DFT results

## C7H4BrNS in P21
GW (G0W0@PBEsol) results
calculated band gap Eg: 4.57 eV

## SrLi2O2 in I41/amd
DFT-r2SCAN results
volume: 13.7 Å³/atom

## C10H8N2 in P21/c, under uniaxial strain of +1% in the [001] direction
rSCAN results
remark: doubtful
harmonic average of the effective mass of holes over crystal directions: 4.467 m_e

## manganese iron magnesium nitride (MnFe2MgN) in P4/mmm, under biaxial strain of -1% in the (001) plane
WC results
total magnetic moment per atom: 0.72 μ_B/atom

## CoNi4Ru2Al4 intermetallic in P3m1
DFT-PBEsol results
a: 4.033 Å
unit-cell parameter c: 9.814 Å
mass per unit volume: 7.253 g/cm3
⟨dNN⟩: 2.408 Å
minimum distance from Ni to its nearest neighbors: 2.418 Å
longest center-to-vertex distance in the Ni coordination polyhedron: 2.875 Å

## MnGeSe4 in C2/m, moments aligned ferromagnetically
DFT (LDA) results
density of electronic states g(E) within roughly 0.4 eV on either side of the Fermi level: 0.510 states/eV per atom
spin polarization near the Fermi level: -11.94 %
maximum site-projected spin moment: 2.636 Bohr magnetons

## SrNb2O6 in P-31m, -1.6% biaxial strain in the (0001) plane
vdW-DF2 results
remark: doubtful
harmonic average of the effective mass of holes over crystal directions: 3.663 m_e

## gold thallium bromide (AuTlBr4) in C2/m
SCAN results
electron band mass: 0.65 m_e